Compound, Space group, Method, Remark, Formation energy [eV per atom]
Zr6FeGa5, Immm, HSE06, doubtful: it includes the strain energy of another functional's geometry, -0.5
Ti₃NbAl₂N₂, P3m1, PBEsol, -, -1.2
AgAuZnGeTe₄, I4̄, BEEF-vdW, doubtful: it includes the strain energy of another functional's geometry, -0.1
VCo₃B₂, P6/mmm, PET-OMat-S (machine-learned potential), -, -0.2
LaGeBi2, P4/mmm, LDA, -, -0.5
YPd₂, Fd3̄m, TPSS, -, -0.8
Nb₄AlSn, I422, MS1, -, -0.1
SnMg₅Se₄Te₂, P3m1, PBEsol, -, -0.9
Co₇AgNi₂, P3m1, MACE-MPA-0 (machine-learned potential), -, 0.1
Fe₅Pt₃, I4/mmm, BLYP, doubtful: it includes the strain energy of another functional's geometry, -0.1
Mg2WMo, P4mm, r2SCAN, -, 0.3
Cs2CrF4, I4/mmm, LDA, not the ground state; doubtful: it includes the strain energy of another functional's geometry, -2.7